Calculated properties

According to DD-r2SCANH, Mg3Sc2Si3O12 (#122) has a theoretical VBM–CBM gap of 8.59 eV.
According to HSE06 hybrid DFT, K2Te7 (#167) has a theoretical VBM–CBM gap of 0.77 eV.
At the DD-r2SCANH level, BeSiP2 (I-42d) shows a theoretical VBM–CBM gap of 2.01 eV.
According to HSEsol, ordered ZnSe0.5S0.5 (#122) has a theoretical VBM–CBM gap of 2.77 eV.
According to r2SCAN meta-GGA, KMgAl2P3 (Ama2) has a theoretical VBM–CBM gap of 0.96 eV.
At the r2SCANh level, CsTlO2 (#166) shows a theoretical VBM–CBM gap of 2.08 eV.
At the r2SCAN meta-GGA level, RbMg4Sb3 (#123) shows a theoretical VBM–CBM gap of 1.18 eV.
At the HSE06 hybrid DFT level, KMn4As3 (#123) shows a theoretical VBM–CBM gap of 1.21 eV.
According to r2SCAN meta-GGA, Nb2VRe (#225) has a theoretical VBM–CBM gap of 0.00 eV.
According to HSE06 hybrid DFT, BaInS2Br (C2221) has a theoretical VBM–CBM gap of 3.13 eV.
According to HSE06+D3, BaTh2Se5 (I4/mcm) has a theoretical VBM–CBM gap of 1.05 eV.
According to r2SCAN meta-GGA, Li4ZnF6 (#12) has a theoretical VBM–CBM gap of 6.84 eV.